First-principles data

a-InGaZnO$_4$, O atom (bonded to 2 In and 2 Zn; 3.53 Å from the defect) at interstitial H (charge -1; as a hydroxyl; nearest metals Zn at 2.3 Å, In at 2.4 Å, Zn at 2.4 Å, Zn at 2.5 Å and Zn at 2.8 Å) / DFT (r2SCAN) (remark: such values missed their lab check; a learned potential made the glass; it may ionize in a larger cell; metals trap two of the electrons, and in HSE06 such forms are almost never as stable as charge +1; includes a lasting rearrangement of the glass) / ¹⁷O quadrupolar coupling constant C_Q -2.73 MHz / EFG asymmetry parameter η 0.83
α-quartz SiO2(0001) with 9.7 geminal silanols per nm², etch step (*O)2SiF2 + Cl2(g) → (*O)SiClF2 + *OCl (Cl2 breaking the Si-O back bond), 1.44 nm² cell / HSE06-D3(BJ)//r2SCAN+rVV10 (remark: a ligand bridges two atoms, which the equation doesn't show) / theoretical energy gap E$_g$ of the thin slab with its surface states after reaction, before product desorption 5.90 eV